LaIrBr in P-3m1 by r2SCAN+rVV10 => zz component of the Ir electric-field-gradient tensor in its principal axis system 16.5 ×10²¹ V/m², electric field gradient asymmetry η at the iridium nucleus 0.00
TiRuIrIn in F-43m by HSE06 with spin–orbit coupling => S (undoped, 300 K) 99 μV K⁻¹, S (undoped, 600 K) 65 μV K⁻¹, S (undoped, 900 K) 65 μV K⁻¹
CoRu3 in P6_3/mmc by r2SCAN with spin–orbit coupling => Ru orbital moment for magnetization along the c axis 0.002 μB, m_orb(Ru) for M ∥ [210] 0.000 μB
Cs2HgCd2Se4 in C2/m by r2SCAN+rVV10 => zz component of the Hg electric-field-gradient tensor in its principal axis system 45.2 ×10²¹ V/m², electric field gradient asymmetry η at the mercury nucleus 0.11
IrSe2 in Pnma, holes by r2SCAN with spin–orbit coupling (remark: The undoped crystal's own electrons and holes change the coefficient by 10 μV/K or more up to 10²¹ per cm³ at 300 K, up to 10²¹ at 600 K and up to 10²¹ at 900 K, and the second set's often at heavier doping and lower temperature too. Those values hang on the overlap, and on giving electrons and holes the same relaxation time. r2SCAN can close a real gap) => thermoelectric power (TEP) at 300 K with doping of 1e+18 per cubic centimetre 17 μV K⁻¹
CoAsS in Pmn2_1, Br substituting for S by HSE06 hybrid DFT (remark: further charges may be stable) => (+/0) charge transition level above the VBM 0.50 eV, (+/0) charge transition level below the CBM 0.32 eV
TaPtS5 in Cmcm, holes by HSE06 with spin–orbit coupling => thermoelectric power (TEP) at 300 K with doping of 1e+21 per cubic centimetre 8 μV K⁻¹
MnPd5Au2 in I4/mmm by r2SCAN with spin–orbit coupling => Mn orbital moment for magnetization along the c axis 0.013 μB, m_orb(Mn) for M ∥ [110] 0.019 μB
Li3CeNp2S6 in C2/m by r2SCAN shifted to the HSE06 gap => n(589 nm, E ⊥ ab) 2.36, refractive index at 589 nm for light polarized along a 3.25, refractive index along the b axis at 589 nm 3.27
Mg8Ni2Pt in C2/m by r2SCAN meta-GGA => zz component of the Pt electric-field-gradient tensor in its principal axis system -6.24 ×10²¹ V/m², electric field gradient asymmetry η at the platinum nucleus 0.20
SrLaAu4 in Immm by r2SCAN meta-GGA => zz component of the Au electric-field-gradient tensor in its principal axis system 28.3 ×10²¹ V/m², electric field gradient asymmetry η at the gold nucleus 0.18, magnitude of the Au quadrupole coupling constant 375 MHz, highest Au NQR frequency 188 MHz
YZnGe in P63/mmc by HSE06 with spin–orbit coupling => S_undoped(300 K) with DOS scattering -3 μV K⁻¹, S_undoped(600 K) with DOS scattering -4 μV K⁻¹, S_undoped(900 K) with DOS scattering -5 μV K⁻¹
Co5In in Cmmm by r2SCAN with spin–orbit coupling => magnetocrystalline anisotropy energy per unit volume 0.50 MJ/m³, MAE 0.047 meV per magnetic atom, magnetic anisotropy field H_K 0.86 T, magnetic hardness parameter κ 0.55, upper limit of the energy product 416 kJ/m³
Mg2HgZnSe4 in I-42m by r2SCAN+rVV10 => magnitude of the Hg quadrupole coupling constant 38.1 MHz, highest Hg NQR frequency 19.0 MHz
Mg3Au4Al in P4/mmm by r2SCAN meta-GGA => zz component of the Au electric-field-gradient tensor in its principal axis system -3.13 ×10²¹ V/m², electric field gradient asymmetry η at the gold nucleus 0.25, magnitude of the Au quadrupole coupling constant 41.4 MHz, highest Au NQR frequency 20.9 MHz
WPdPt2 in P4/mmm by r2SCAN meta-GGA => zz component of the W electric-field-gradient tensor in its principal axis system 4.27 ×10²¹ V/m²
Sr2Rh4IrSb3 in P-4m2 by r2SCAN meta-GGA => zz component of the Ir electric-field-gradient tensor in its principal axis system 7.99 ×10²¹ V/m², electric field gradient asymmetry η at the iridium nucleus 0.00
andalusite (Al2SiO5), Ti substituting for Al, Wyckoff position 4e (0, 0, 0.24), at the chemical potential limit most favorable to the defect by r2SCAN with HSE06 band edges => ΔE_f(q = 0) with the Fermi energy at the VBM 0.61 eV
Mn2ZnIn in P4/mmm by r2SCAN with spin–orbit coupling => Mn orbital moment for magnetization along the c axis 0.009 μB, local orbital moment on Mn for spin quantisation along the a axis 0.009 μB
CaTiTeO6 in P312, Ti on the Te site, at the defect's most favorable μ limit by r2SCAN with HSE06 band edges (remark: further charges may be stable) => ΔE_f(q = 0) with the Fermi energy at the VBM 3.38 eV, ΔE_f(q = -1) with the Fermi energy at the VBM 4.70 eV, ΔE_f(q = -2) with the Fermi energy at the VBM 6.63 eV
wakefieldite (YVO4), single point on the r2SCAN geometry by r2SCAN with independent particles and G0W0's gap => ion-clamped dielectric constant 3.95
C20H14N2O2 in P-1, F substituting for O, 2i, frac. coords. 0.41 0.47 0.73, atomic μ fixed by the host's decomposition phases by r2SCAN+rVV10 with HSE06 band edges (remark: further charges may be stable) => ΔE_f(q = +1) with the Fermi energy at the VBM 0.28 eV
Na2C2O4 in P2_1/c, 300 K by r2SCAN meta-GGA => phonon thermal conductivity in the a direction inside one 100 nm grain 2.3 W/mK, intragrain lattice thermal conductivity along b for a grain size of 100 nm 2.1 W/mK
TbOs2Si2 in I4/mmm, 189Os Mössbauer spectrum by r2SCAN meta-GGA => nuclear quadrupole coupling constant of osmium 12.78 mm/s, zz component of the Os electric-field-gradient tensor in its principal axis system 17.9 ×10²¹ V/m², electric field gradient asymmetry η at the osmium nucleus 0.00
MnCo5 in P4/mmm by r2SCAN with spin–orbit coupling => magnetocrystalline anisotropy energy per unit volume -1.04 MJ/m³, MAE -0.074 meV per magnetic atom
Ba5Pt2Sn in I4/mcm by r2SCAN meta-GGA => zz component of the Pt electric-field-gradient tensor in its principal axis system -17.6 ×10²¹ V/m², electric field gradient asymmetry η at the platinum nucleus 0.15, zz component of the Sn electric-field-gradient tensor in its principal axis system -2.16 ×10²¹ V/m², electric field gradient asymmetry η at the tin nucleus 0.00
VMoPt2 in P4/mmm by r2SCAN meta-GGA => mean spins by Hirshfeld partitioning (V) 1.12 μB
Cd(0001) on C(0001) (graphite structure) by r2SCAN+rVV10 (remark: this method failed its lab check) => interfacial cleavage energy 0.45 J m⁻², work of adhesion (lesser of the work of separation and twice the metal surface energy) 0.45 J m⁻²
Cs8Au3Cl4 in C2/m by r2SCAN+rVV10 => theoretical band gap 0.14 eV
Mn2Pd3Pt4 in C2/m by r2SCAN with spin–orbit coupling => magnetocrystalline anisotropy energy per unit volume 3.46 MJ/m³, MAE 1.5 meV per magnetic atom
a-As46Te54 by r2SCAN meta-GGA => static dielectric constant 20.262
ScNiPt2 in I4/mmm by r2SCAN meta-GGA => electric field gradient asymmetry η at the scandium nucleus 0.06, zz component of the Ni electric-field-gradient tensor in its principal axis system -9.45 ×10²¹ V/m², electric field gradient asymmetry η at the nickel nucleus 0.67